Calculated properties

Task: estimate the r2SCAN on r2SCAN+rVV10 geometries result for an N atom (bonded to 2 C and Zr; one of 3 alike) of intact adsorbed Zr(NMe2)4 on amorphous Al2O3 surface with OH at an areal density of 7.2 nm⁻² (at a coverage of 0.45/nm²) (remark: one small patch, and a learned potential made the glass; the surface is metastable, as it has a lower form; at best metastable, as a reacted form is lower).
Answer: N Bader charge (ground state) -1.28 e, Bader charge of N with the core hole (hole charge included) -1.20 e, gain in QTAIM electron population of the adsorbate due to the core hole (exaggerates the charge transfer) 0.10 and initial-state N 1s CLS range over like atoms (max − min) 0.35 eV

Q: What does DFT-r2SCAN give for a vacancy–Li defect pair (V_N–Li_Ga) in hexagonal GaN (charge state +1)?
A: The q_Bader(N) averaged over 3 atoms 2.4 Å from the defect center is -1.66 e, the q_Bader(Ga) averaged over 2 atoms 2.9 Å from the defect center is 1.48 e, the Ga Bader charge (one atom, 3.0 Å from the defect center) is 1.50 e, the q_Bader(Ga) averaged over 4 atoms 3.3 Å from the defect center is 1.62 e, the q_Bader(Ga) averaged over 2 atoms 3.7 Å from the defect center is 1.61 e and the Ga Bader charge (one atom, 3.8 Å from the defect center) is 1.61 e.